DFT results

the reaction Si3H8* → SiH3SiHSiH3* + H* on Si-terminated NbSi2(10-12) precovered with 13.7 Si per nm², 1.53 nm² cell
functional: rev-vdW-DF2
remark: this method missed its lab check on clean surfaces' barriers; the layer has a lower arrangement that the search missed; it binds differently on the clean surface
ΔE_a,app (covered − clean), with gas-phase reference states: 1.31 eV

fluorinated m-HfO2(-111) (18.3 F/nm²), recoil ejection of HfF5 from the surface, kick along the outward normal to the entire HfF5 group with the ligands it shares with neighbours, 3 Hf–O and 7 F–Hf surface bonds, Hf 1.78 Å beneath the top atom, cell area 1.31 nm², 0 K
functional: r2SCAN molecular dynamics
remark: not checked against measurements
outward E_kin of HfF4 after escape (estimate for 12.35 eV recoil): 0.74 eV
outward E_kin of HfF4 after escape (estimate for 13.13 eV recoil): 1.52 eV
outward E_kin of HfF4 after escape (estimate for 16.38 eV recoil): 4.69 eV
outward E_kin of HfF4 after escape (estimate for 27.3 eV recoil): 12.60 eV

clean Cu(100), C atom (bonded to H and 2 C, and to Cu of the surface; one of 3 alike) of intact adsorbed Ru(EtCp)2, surface coverage 0.99 nm⁻²
functional: r2SCAN ΔSCF on r2SCAN+rVV10 geometries
remark: its lab check passed, but had no case like this; partly dissociated, with a bond stretched by over 18%
C 1s core-level binding energy (CLBE, Fermi-level reference, aligned to one measured peak): 284.28 eV

iridium monosilicide (Pnma, #62), vacancy-mediated cobalt diffusion, Si-site species + V_Si pair, cell setting with b < a < c
functional: r²SCAN
QTAIM charge of Co in the ground-state configuration: 0.53 e
m_Co, lowest-energy state: 2.16 μ_B
ground-state relaxation volume: -3.3 Å3
d_min(Co-Ir) in the lowest-energy configuration: 2.47 Å
d_min(Co-Si) in the lowest-energy configuration: 2.59 Å

interfacial C in the Ir(111)/Si3N4(0001) coincidence interface (beta polymorph of Si3N4), areal solute density 1/1.60 nm⁻², commensurate 25:3 surface cells, θ = 30°, ε(Si3N4) = 3.2%, 3.2%
functional: PBEsol
remark: the same calculation in r2SCAN missed its lab check; an idealized interface, with no sites tried inside the Si3N4; may include a gain of the host's own; the fracture surfaces are metastable
Rice-Wang strengthening energy per solute atom (positive = strengthening, negative = embrittling), solute remaining on the Ir surface: 0.79 eV

amorphous In-Zn oxide (In:Zn = 1:3), O atom (bonded to 4 Zn; 3.06 Å from the defect) at interstitial H (charge -1; as H on metal; nearest metals Zn at 1.6 Å, Zn at 1.7 Å, Zn at 2.7 Å, In at 2.9 Å and Zn at 3.2 Å)
functional: r²SCAN
remark: not checked against measurements; a learned potential made the glass; usually not the lowest form at this charge; includes a lasting rearrangement of the glass; without the cell's charged background, about 0.2 eV higher per unit of positive charge; with the core hole its sign may differ
O 1s BE shift (initial state only) vs. mean O BE of the defect-free film: -0.04 eV
O 1s binding energy shift without final-state effects, relative to the same atom in the absence of the defect: -0.15 eV

β-silicon nitride (P63/m, #176), V_N-Al_Si pair, nitrogen site having 3 silicon neighbours, mean distance 1.73 Å, excess of spin-up over spin-down worth 0 μB at charge 0 and 1 μB at charge -1
functional: r²SCAN
remark: this method missed its lab check
trap level E_t − E_v (0/−1): 2.91 eV
trap depth E_c − E_t (0/−1): 2.08 eV

single Au adatom at a type-A step edge (square microfacet) of Zn(0001)
functional: transition-state theory on PBEsol with r2SCAN+rVV10's prefactor
remark: the same calculation in r2SCAN+rVV10 missed its lab check on barriers; only a scale, as the barrier is under 3 kT
terrace diffusion hop rate per path at 25 °C: 8.4e+10 s⁻¹
terrace diffusion hop rate per path at 100 °C: 1.5e+11 s⁻¹
terrace diffusion hop rate per path at 250 °C: 2.7e+11 s⁻¹
terrace diffusion hop rate per path at 400 °C: 3.8e+11 s⁻¹

amorphous In-Zn oxide (In:Zn = 1:1), O atom (bonded to 1 In and 2 Zn; 2.55 Å from the defect) at an O vacancy with one H 3.6 Å away (charge -1; as H on metal; the missing O was bonded to 1 In and 3 Zn; the metals nearest to the vacant site are In at 2.0 Å, Zn at 2.1 Å, In at 2.4 Å, In at 2.6 Å and Zn at 3.1 Å)
functional: HSE06 on r2SCAN geometries
remark: such values missed their lab check; a learned potential made the glass; it may ionize in a larger cell; metals trap two of the electrons, and in HSE06 such forms are almost never as stable as charge +1
¹⁷O NMR quadrupolar coupling parameter C_Q: -4.88 MHz

Langmuir–Hinshelwood step RhCl(CO)2* + AlH2* → Rh(CO)2* + AlH2Cl* on Rh(111)
functional: harmonic transition-state theory on r2SCAN+rVV10//rev-vdW-DF2
remark: the same calculation in rev-vdW-DF2 missed its lab check on barriers; a bond is so stretched that an adsorbate may be little more than its pieces; a ligand is bound by another atom than usual; the barrier may be far too high, as the path may not begin at the reactant's lowest pose; only an estimate, as no saddle converged; the slab's lower magnetic state isn't used; further bonds break past the saddle
common logarithm of the rate constant of the back reaction in s⁻¹ per site, at 300 °C and unit coverages: -1.0

interstitial H at the interfaces of SiO2 on both polar surfaces of GaN, in a-SiO2, 1.8 Å from interface 1 with the Ga face (0001) of GaN, relaxed with 1 O bond(s) at charge +1 and 1 Si bond(s) at charge -1
functional: r²SCAN
remark: one site in one model; one charge is only metastable; includes a wider rearrangement of the stack; the H stays a proton, with its electrons on the stack's own atoms; its depth differs with its charge; the same calculation in HSE06 missed its lab check
ε(+1/0) − E_VBM, GaN: 2.71 eV

the aqueous cleavage of the Si-Ge bond of Si(GeH3)(OH)2-GeH3 (a cluster model of SiGe) by HF, 4 further explicit waters, etchant at 1 mol/L, associative path
functional: ωB97M-V/SMD//B3LYP-D4
remark: this method missed its lab check
electronic energy change on forming the reactant complex from the isolated reactants: -45.2 kJ/mol
electronic energy of the first transition state (Si–F bond formation with 3 hydrogen transfers) with respect to the isolated reactants: -16.2 kJ/mol
electronic energy change from the separated reactants to the first intermediate (adduct): -32.3 kJ/mol
second-step (Si–Ge bond scission) transition-state electronic energy relative to the reactants at infinite separation: -16.0 kJ/mol
electronic energy of the second intermediate (bond cleaved, new group on the central atom) relative to the separated reactants: -27.3 kJ/mol
electronic energy of the hydrogen-transfer transition state (TS3) referenced to the infinitely separated reactants: -28.2 kJ/mol

alpha-quartz silicon dioxide (P3221, #154), V_O-Zr_Si pair, total magnetic moment 0 μB for q = +2 and 1 μB for q = +1, metastable configuration at q = +2
functional: r²SCAN
remark: one charge is never the lowest (negative U); one vibration describes it poorly; such values missed their lab check
S_HR in charge state +2, from the geometry of charge state +1: 58
effective vibrational energy ħΩ of the charge +2 state along the +2/+1 configuration coordinate: 55 meV
S_HR in charge state +1, from the geometry of charge state +2: 40
effective vibrational energy ħΩ of the charge +1 state along the +2/+1 configuration coordinate: 33 meV
photoluminescence linewidth at 0 K for recombination of a conduction-band electron with the defect in charge state +2: 0.49 eV

Si(100)-(2×1), with one F on each dimer atom, surface F atom (bonded to Si, and to Ta of the adsorbate; 0.1 Å above the adsorbate-free surface's top heavy atom) beside intact adsorbed TaCl5, coverage 0.85 per nm²
functional: r2SCAN ΔSCF on r2SCAN+rVV10 geometries
remark: its lab check passed, but had no case like this
F 1s binding energy (referenced to the vacuum level of the adsorbate-free surface, calibrated to one measured line): 692.68 eV

interstitial oxygen impurity just beneath the (111) face of palladium, O coverage 10.1 atoms/nm² (6 per cell), most weakly bound atom at its most stable site 2.15–4.3 Å below the surface, the rest staying adsorbed
functional: rev-vdW-DF2
greatest distance moved by a host atom under the combined influence of the cell's O atoms: 0.55 Å
substrate deformation energy per supercell caused by all its O atoms: 1.57 eV

zinc(II) oxide (P63mc, #186), B4 structure, stretched in the [0001] direction, other stresses relaxed to a constant 2 GPa hydrostatic tension, stress and strain as increments from the hydrostatic state
functional: r²SCAN
remark: on a k-mesh that may miss the band edges
calculated E_g at 12.5% strain in tension: 0.71 eV
calculated E_g at 15% strain in tension: 0.59 eV
calculated E_g at 15.6% strain in tension: 0.58 eV
calculated E_g at 16.2% strain in tension: 0.57 eV
calculated E_g at 17.5% strain in tension: 0.97 eV